At the r2SCAN on r2SCAN+rVV10 geometries level, intact adsorbed HfCl4 on bare monoclinic-phase HfO₂ (001) substrate (coverage 0.95 per nm²) (remark: the surface is metastable, as it has a lower form; partly dissociated, with a bond stretched by over 18%; a bond of the surface opens) shows a vacuum-level shift upon adsorption (vs. the adsorbate-free surface) of 0.84 eV.